crystal	symmetry	system	theory	remark	result
*H<sub>2</sub>O + *I → *HI + *OH on NiSi(010) (Ni/Si-terminated, cell axes b < a < c)	-	-	r²SCAN+rVV10//rev-vdW-DF2	not checked against measurements	reaction energy (each species adsorbed separately) 0.63 eV
an extra W atom in amorphous Ti37Al27C36	-	relaxed from the largest voids, mean over sites	RPBE on r²SCAN geometries	not checked against measurements; a learned potential made the glass; an estimate, as the glass settled further at some sites	solution energy (against bulk W) 0.98 eV
amorphous In-Zn-O with In:Zn = 2:1	-	O atom (neighbours Zn at 1.88 Å (which has 4 O), In at 2.09 Å (5 O), In at 2.13 Å (6 O); 3.49 Å from the defect) at an O vacancy (charge +2; the missing O was bonded to 3 In; nearest metals In at 2.1 Å, In at 2.5 Å, In at 2.8 Å, Zn at 3.0 Å and Zn at 3.3 Å)	r²SCAN ΔSCF	not checked against measurements; a learned potential made the glass; includes a lasting rearrangement of the glass; without the cell's charged background, about 0.2 eV higher per unit of positive charge	core-level O 1s binding-energy shift (relative to its element's mean in the defect-free film) -0.23 eV
MoO<sub>2</sub>Br<sub>2</sub>* → MoO<sub>2</sub>Br* + Br* on the Si-terminated Mo<sub>3</sub>Si(110) surface with 7.4 CH<sub>3</sub>/nm² preadsorbed	-	simulation cell of 1.35 nm² in the surface plane	harmonic transition-state theory on RPBE//rev-vdW-DF2	the layer has a lower arrangement that the search missed; the surface itself rearranges; the layer rearranges into a higher form than its reference, and a lower one may exist; may be too fast, as any rise to the separated fragments isn't counted	log10 of the reaction probability per collision from the gas (300 °C, if the layer doesn't block it) -37.4
gaseous LaCl2(NiPr2)⁻	-	doublet, anion of: dichloro(diisopropylamido)lanthanum	ωB97X-D3(BJ)	-	Hirshfeld charge on the La atom 0.24 e; Hirshfeld charge on each Cl atom -0.43 e; Hirshfeld charge on the diisopropylamido ligand -0.39 e; Hirshfeld spin population on the La atom 0.88; Hirshfeld spin population on each Cl atom 0.01; Hirshfeld spin population on the diisopropylamido ligand 0.09
free-standing Hf<sub>0.5</sub>Zr<sub>0.5</sub>O<sub>2</sub> slab (parent phase: tetragonal P42/nmc, orientation: (001), cation layers: 6)	-	indexed with a = 3.6 Å, b = 3.6 Å, c = 5.2 Å, alternating Hf/Zr layers, coverage of 1 HCl per 26 Å² surface cell on each side	one-shot HSE06 on r²SCAN+rVV10 orbitals and geometries	not checked against measurements; the film left that phase as it relaxed, and what it became depends on the search; the bare film is only metastable	energy change from the bare film (per HCl taken up, negative if favorable) -1.911 eV
IrF adsorbed on Si-terminated IrSi(011) (axes b < a < c) precovered with 5.1 F per nm²	-	1.57 nm² cell	optB88-vdW//rev-vdW-DF2	the same calculation in rev-vdW-DF2 missed its lab check on clean surfaces; the surface itself rearranges	formation energy (against Ir(s), HF(g) and H2(g)) 0.78 eV; change in adsorption energy from the clean surface (positive if weaker) 0.32 eV
a 5-atom Al cluster on bare RuAl(110)	-	unreacted with the surface	RPBE	the same calculation in r2SCAN+rVV10 missed its lab check; a larger cell may hold a lower, longer shape	energy of the heaped or upright form less the flat-lying form 0.85 eV
m-hafnia	-	complex formed by copper in an interstitial position and hafnium-site lanthanum, M<sub>tot</sub> = 0 μ_B at q = 0, M<sub>tot</sub> = 1 μ_B at q = -1, metastable state at q = 0	HISS	one charge is never the lowest (negative U); such values missed their lab check	relaxation energy (charge 0, from the geometry of charge -1) 1.40 eV; Huang Rhys factor (charge 0, from the geometry of charge -1) 36; effective phonon energy (charge 0, along the 0/-1 configuration coordinate) 34 meV; effective phonon energy (charge -1, along the 0/-1 configuration coordinate) 30 meV
AlN(0001) surface with 3/4 of the topmost Al atoms terminated by NH<sub>2</sub> and the remaining 1/4 by NH<sub>3</sub>	-	O atom (in CO2; bonded to C; accepting an H bond from N) of reacted CO2 (turned into CH2NO2 (with NH2 from the slab, on Al)), adsorbate coverage of 1.00 per nm²	HSE06 ΔSCF on r²SCAN+rVV10 geometries	its lab check passed, but had no case like this; the slab has an unscreened polarization field; the slab's own field lowers the top's lines by roughly 0.55 eV against the substrate's; other products may be lower	core-level O 1s binding energy (from the vacuum level of the adsorbate-free surface, calibrated to one measured line) 535.42 eV
wurtzite gallium nitride	#186	complex formed by fluorine in an interstitial position and gallium-site lithium, net spin moment: 0 μB for charge +1, 1 μB for charge 0	HISS	the same atoms are lower as another defect; the spin is unsure; may be a broken-symmetry spin state; such values missed their lab check	emission width at 0 K (electron capture at charge +1) 0.45 eV
decomposition of surface-bound CH<sub>3</sub>C(CH<sub>3</sub>)O to surface-bound CH<sub>3</sub>C(CH<sub>2</sub>)O and hydrogen adatom on W(110)	-	-	rev-vdW-DF2	-	C-H distance in the transition state (breaking bond) 1.50 Å; magnitude of the transition state's imaginary frequency (rigid slab) 932 cm-1; net Bader charge on the adsorbate in the transition state -1.07 e; zero-point correction to the forward barrier -0.12 eV
Mo (molybdenum)	#229	pair of substitutional chlorine (replacing molybdenum) and interstitial hydrogen atoms, 108-site supercell, pair distance 2.20 Å, no shared host neighbors, H coordinated to 3 Mo	PBEsol on rescaled r²SCAN geometries	not checked against measurements	binding energy (positive if they attract) 0.576 eV
low-density a-SiO<sub>2</sub>	-	reaction Si-O + NH3 → Si-NH2 + H-O of one molecule with one Si-O bond, scission of a representative 1.61 Å bond, with 4 O around the attacked silicon and 2 Si subtending 146° at the leaving oxygen	r²SCAN+rVV10	barely checked against measurements; the glass is a bond-switching model; probably about 0.2 eV too low, to judge by coupled cluster on molecules	transition-state energy (relative to the free gas and the empty glass) 1.66 eV
amorphous In-Zn oxide (In:Zn = 1:3)	-	Zn atom (bonded to 4 O; 3.90 Å from the defect) (the higher in coupling of 2 such) at an O vacancy with one H 3.5 Å away (charge -1; as H on metal; the missing O was bonded to 1 In and 3 Zn; the metals nearest to the vacant site are Zn at 1.5 Å, Zn at 2.0 Å, Zn at 2.1 Å, In at 2.1 Å and In at 3.5 Å)	r2SCAN meta-GGA	such values missed their lab check; a learned potential made the glass; it may ionize in a larger cell; metals trap two of the electrons, and in HSE06 such forms are almost never as stable as charge +1	quadrupole coupling C_Q of ⁶⁷Zn 20.5 MHz; field-gradient asymmetry η 0.41
TaN (tantalum nitride)	#187	migration of the beryllium interstitial	PBEsol on r²SCAN geometries	not checked against measurements	migration barrier (within the (001) plane) 4.36 eV; upper bound on the migration barrier (in all three dimensions) 5.61 eV; solution energy at the highest saddle (against bulk Be) 7.40 eV